DFT results

We ran r²SCAN on WTa3Zr2C6 [P-3m1] and found that its electronic DOS in a window of about ±0.4 eV centered on the Fermi energy is 0.301 states/eV per atom. When ZrMgK2SeS3 [Pm] is calculated with GGA-PBEsol, the Hill shear modulus is 28.14 GPa, the Hill Young's modulus E_H is 70.46 GPa, the largest normal-mode wavenumber at the simulation cell's Brillouin-zone center is 314.2 cm⁻¹, the K2MgZrS4–K2MgZrSe4 mixing energy (P2/m endmembers as reference) is 1.385 meV per atom, the polycrystalline Poisson's ratio ν (Hill average) is 0.252 and the v_L (polycrystal) is 5.080 km s⁻¹. When MgAl2O4 [R3m] is calculated with GGA-PBEsol, the ε_s is 8.8. Measurements on MgAl2O4 (spinel, Fd-3m) find a static permittivity of 8.2 (ceramic, at 1 MHz). We ran r²SCAN on the (001) surface of RuRh5Al6 [Immm] (6.3 Å film) and found that its surface energy per unit area is 2.24 J m-2.